Calculated properties

Compound & Symmetry & System & Functional & Remark & Result \\
\hline
In4S2Se3Te & - & neutral Te-on-S antisite (site 1 of 2) in a sheet, 20-atom cell & HISS+SOC & doubtful & ionization potential 6.24 eV \\
ordered K0.5Na0.5Sr0.5Ca0.5Br3 & #146 & - & PET-OMAD-S (machine-learned potential) & - & formation enthalpy -2.02 eV/atom \\
double perovskite MgNd2TiO6 & - & - & rigid-ion Morse (force field) & - & wavenumber of the lowest-lying optical phonon at the Brillouin zone centre (negative if imaginary) 72.65 1/cm \\
silver nickelate & #15 & (001)-oriented surface, 7.4 Å film & PBEsol & - & total magnetic moment per atom 0.24 μ_B/atom \\
C1 N5 Ti6 & #164 & - & HISS & - & density of states within about 0.4 eV of the Fermi energy 0.281 states/eV per atom \\
niobium copper silicide (Nb2CuSi2) & #71 & (100)-oriented surface, 12.8 Å film & PBEsol & - & density of states within about 0.2 eV of the Fermi energy 0.501 states/eV per atom \\
hafnium tantalum silicide (HfTa3Si2) & #42 & - & OFR2 & - & density of states within about 0.4 eV of the Fermi energy 0.559 states/eV per atom \\
RuNi4 & Immm & (001) surface, 18.6 Å film & PBEsol & - & workfunction 4.36 eV \\